First-principles data

- rhombohedral Al₂Au₃(0001) surface [R-3m, no. 166], 10.3 Å film: HSE06 hybrid DFT work function 4.3 eV
- monoclinic CuRh₃ [C2/m, no. 12], v(Cu) (q = 0) defect, 32-atom cell: r2SCAN meta-GGA density of states within about 0.4 eV of the Fermi level 1.405 states/eV per atom
- rhombohedral La₂O₆VZn(11-20) surface [R-3, no. 148], 8.4 Å film: DFT (PBEsol) (remark: doubtful: the result may have an error that comes from the set-up or the analysis) largest spin moment on one atom 0.874 μB
- tetragonal IrPtRh₂ [P4/mmm, no. 123], Mn(Rh) defect, 1 in 16: r2SCAN meta-GGA substitution energy -1.1 eV
- triclinic B₂KO₆P [P-1, no. 2]: r2SCAN meta-GGA volume 11 Å³ per atom
- tetragonal AgGaTe₂ [P-4m2, no. 115], Pb(Ag) defect, 1 in 8: DFT-LDA (remark: doubtful: it includes the strain energy of another functional's geometry) substitution energy 0.9 eV
- orthorhombic CsRbTe₃(110) surface [Cmc2₁, no. 36], 6.8 Å film: HSE06 hybrid DFT mean distance to the nearest neighbour 3.136 Å, distance between the film's outermost nuclei 5.843 Å, shortest distance between two atoms 2.758 Å
- Co4ZnAl5 [P4/mmm], (110) surface, 6.0 Å film: vdW-DF work function 4.5 eV